At the ωB97M-V//ωB97X-D3(BJ) level, gaseous AsO2I (name: iododioxoarsenic) shows a O 2p share of the extra electron's orbital in the relaxed anion of 39 %, a I 5p share of the extra electron's orbital in the relaxed anion of 25 %, a As 4s share of the extra electron's orbital in the relaxed anion of 17 %, a As 4p share of the extra electron's orbital in the relaxed anion of 14 %, a share of the extra electron's orbital in the relaxed anion that lies outside the free atoms' occupied shells of 5 % and a root-mean-square radius of the extra electron's orbital in the relaxed anion of 2.1 Å.

At the ωB97M-V//ωB97X-D3(BJ) level, gaseous IrO4 (name: iridium tetroxide) shows a O 2p share of the extra electron's orbital in the relaxed anion of 64 %, a Ir 5d share of the extra electron's orbital in the relaxed anion of 35 % and a root-mean-square radius of the extra electron's orbital in the relaxed anion of 1.6 Å.

At the ωB97M-V//ωB97X-D3(BJ) level, gaseous PO2 (name: phosphorus dioxide) shows a O 2p share of the extra electron's orbital in the relaxed anion of 52 %, a P 3s share of the extra electron's orbital in the relaxed anion of 25 %, a P 3p share of the extra electron's orbital in the relaxed anion of 14 %, a share of the extra electron's orbital in the relaxed anion that lies outside the free atoms' occupied shells of 9 % and a root-mean-square radius of the extra electron's orbital in the relaxed anion of 1.6 Å.

According to ωB97M-V//ωB97X-D3(BJ), gaseous S(O)H (name: hydridooxosulfur) has a O 2p share of the extra electron's orbital in the relaxed anion of 49 %, a S 3p share of the extra electron's orbital in the relaxed anion of 46 %, a share of the extra electron's orbital in the relaxed anion that lies outside the free atoms' occupied shells of 5 % and a root-mean-square radius of the extra electron's orbital in the relaxed anion of 1.6 Å.

According to ωB97M-V//ωB97X-D3(BJ), gaseous PtOCl2 (name: dichlorooxoplatinum) has a O 2p share of the extra electron's orbital in the relaxed anion of 63 %, a Pt 5d share of the extra electron's orbital in the relaxed anion of 33 % and a root-mean-square radius of the extra electron's orbital in the relaxed anion of 1.4 Å.

According to ωB97M-V//ωB97X-D3(BJ), gaseous P(NCO)3 (name: tris(isocyanato)phosphine) has a O 2p share of the extra electron's orbital in the relaxed anion of 34 %, a C 2p share of the extra electron's orbital in the relaxed anion of 26 %, a N 2p share of the extra electron's orbital in the relaxed anion of 21 %, a C 2s share of the extra electron's orbital in the relaxed anion of 10 %, a share of the extra electron's orbital in the relaxed anion that lies outside the free atoms' occupied shells of 8 % and a root-mean-square radius of the extra electron's orbital in the relaxed anion of 1.9 Å.

At the ωB97M-V//ωB97X-D3(BJ) level, gaseous Ge(O)H (name: hydridooxogermanium) shows a O 2p share of the extra electron's orbital in the relaxed anion of 47 %, a Ge 4p share of the extra electron's orbital in the relaxed anion of 19 %, a H 1s share of the extra electron's orbital in the relaxed anion of 18 %, a Ge 4s share of the extra electron's orbital in the relaxed anion of 12 %, a share of the extra electron's orbital in the relaxed anion that lies outside the free atoms' occupied shells of 4 % and a root-mean-square radius of the extra electron's orbital in the relaxed anion of 1.9 Å.

According to ωB97M-V//ωB97X-D3(BJ), gaseous P(O)H2 (name: dihydridooxophosphorus) has a O 2p share of the extra electron's orbital in the relaxed anion of 46 %, a P 3p share of the extra electron's orbital in the relaxed anion of 28 %, a P 3s share of the extra electron's orbital in the relaxed anion of 11 %, a H 1s share of the extra electron's orbital in the relaxed anion of 10 %, a share of the extra electron's orbital in the relaxed anion that lies outside the free atoms' occupied shells of 5 % and a root-mean-square radius of the extra electron's orbital in the relaxed anion of 1.7 Å.

According to ωB97M-V//ωB97X-D3(BJ), gaseous SiO(OH)2 (name: dihydroxooxosilicon) has a O 2p share of the extra electron's orbital in the relaxed anion of 28 %, a Si 3s share of the extra electron's orbital in the relaxed anion of 27 %, a Si 3p share of the extra electron's orbital in the relaxed anion of 24 %, a share of the extra electron's orbital in the relaxed anion that lies outside the free atoms' occupied shells of 14 % and a root-mean-square radius of the extra electron's orbital in the relaxed anion of 1.9 Å.

At the ωB97M-V//ωB97X-D3(BJ) level, gaseous GeO(OH)2 (name: dihydroxooxogermanium) shows a O 2p share of the extra electron's orbital in the relaxed anion of 42 %, a Ge 4s share of the extra electron's orbital in the relaxed anion of 24 %, a Ge 4p share of the extra electron's orbital in the relaxed anion of 22 %, a share of the extra electron's orbital in the relaxed anion that lies outside the free atoms' occupied shells of 7 % and a root-mean-square radius of the extra electron's orbital in the relaxed anion of 1.9 Å.

At the ωB97M-V//ωB97X-D3(BJ) level, gaseous CuO (name: copper monoxide) shows a O 2p share of the extra electron's orbital in the relaxed anion of 85 %, a Cu 3d share of the extra electron's orbital in the relaxed anion of 9 %, a share of the extra electron's orbital in the relaxed anion that lies outside the free atoms' occupied shells of 6 % and a root-mean-square radius of the extra electron's orbital in the relaxed anion of 1.2 Å.

According to ωB97M-V//ωB97X-D3(BJ), gaseous CoOF2 (name: difluorooxocobalt) has a O 2p share of the extra electron's orbital in the relaxed anion of 91 %, a Co 3d share of the extra electron's orbital in the relaxed anion of 6 % and a root-mean-square radius of the extra electron's orbital in the relaxed anion of 1.1 Å.

According to ωB97M-V//ωB97X-D3(BJ), gaseous CH2FO (name: fluoromethoxy radical) has a O 2p share of the extra electron's orbital in the relaxed anion of 75 %, a H 1s share of the extra electron's orbital in the relaxed anion of 20 % and a root-mean-square radius of the extra electron's orbital in the relaxed anion of 1.3 Å.

At the ωB97M-V//ωB97X-D3(BJ) level, gaseous PO2Cl (name: chlorodioxophosphorus) shows a O 2p share of the extra electron's orbital in the relaxed anion of 34 %, a P 3s share of the extra electron's orbital in the relaxed anion of 23 %, a P 3p share of the extra electron's orbital in the relaxed anion of 19 %, a Cl 3p share of the extra electron's orbital in the relaxed anion of 15 %, a share of the extra electron's orbital in the relaxed anion that lies outside the free atoms' occupied shells of 9 % and a root-mean-square radius of the extra electron's orbital in the relaxed anion of 1.8 Å.

At the ωB97M-V//ωB97X-D3(BJ) level, gaseous RuO2Cl2 (name: dichlorodioxoruthenium) shows a O 2p share of the extra electron's orbital in the relaxed anion of 47 %, a Ru 4d share of the extra electron's orbital in the relaxed anion of 46 %, a Cl 3p share of the extra electron's orbital in the relaxed anion of 5 % and a root-mean-square radius of the extra electron's orbital in the relaxed anion of 1.5 Å.

At the ωB97M-V//ωB97X-D3(BJ) level, gaseous InOBr (name: bromooxoindium) shows a O 2p share of the extra electron's orbital in the relaxed anion of 79 %, a In 5s share of the extra electron's orbital in the relaxed anion of 10 %, a Br 4p share of the extra electron's orbital in the relaxed anion of 4 % and a root-mean-square radius of the extra electron's orbital in the relaxed anion of 1.7 Å.

According to ωB97M-V//ωB97X-D3(BJ), gaseous SnOBr (name: bromooxotin) has a O 2p share of the extra electron's orbital in the relaxed anion of 67 %, a Br 4p share of the extra electron's orbital in the relaxed anion of 13 %, a Sn 5s share of the extra electron's orbital in the relaxed anion of 10 %, a Sn 5p share of the extra electron's orbital in the relaxed anion of 6 % and a root-mean-square radius of the extra electron's orbital in the relaxed anion of 1.9 Å.

According to ωB97M-V//ωB97X-D3(BJ), gaseous Sn(OtBu)3 (name: tris(tert-butoxo)tin) has a O 2p share of the extra electron's orbital in the relaxed anion of 37 %, a Sn 5s share of the extra electron's orbital in the relaxed anion of 27 %, a Sn 5p share of the extra electron's orbital in the relaxed anion of 25 %, a C 2p share of the extra electron's orbital in the relaxed anion of 7 % and a root-mean-square radius of the extra electron's orbital in the relaxed anion of 2.2 Å.

According to ωB97M-V//ωB97X-D3(BJ), gaseous AlOF2 (name: difluorooxoaluminium) has a O 2p share of the extra electron's orbital in the relaxed anion of 90 %, a Al 3p share of the extra electron's orbital in the relaxed anion of 6 % and a root-mean-square radius of the extra electron's orbital in the relaxed anion of 1.1 Å.

At the ωB97M-V//ωB97X-D3(BJ) level, gaseous SeOF3 (name: trifluorooxoselenium) shows a O 2p share of the extra electron's orbital in the relaxed anion of 37 %, a F 2p share of the extra electron's orbital in the relaxed anion of 37 %, a Se 4s share of the extra electron's orbital in the relaxed anion of 12 %, a Se 4p share of the extra electron's orbital in the relaxed anion of 10 % and a root-mean-square radius of the extra electron's orbital in the relaxed anion of 1.8 Å.

According to ωB97M-V//ωB97X-D3(BJ), gaseous MnOF (name: fluorooxomanganese) has a O 2p share of the extra electron's orbital in the relaxed anion of 82 %, a Mn 3d share of the extra electron's orbital in the relaxed anion of 11 %, a share of the extra electron's orbital in the relaxed anion that lies outside the free atoms' occupied shells of 7 % and a root-mean-square radius of the extra electron's orbital in the relaxed anion of 1.3 Å.

At the ωB97M-V//ωB97X-D3(BJ) level, gaseous SiF3O (name: trifluorosiloxy radical) shows a O 2p share of the extra electron's orbital in the relaxed anion of 87 %, a Si 3p share of the extra electron's orbital in the relaxed anion of 6 %, a F 2p share of the extra electron's orbital in the relaxed anion of 5 % and a root-mean-square radius of the extra electron's orbital in the relaxed anion of 1.1 Å.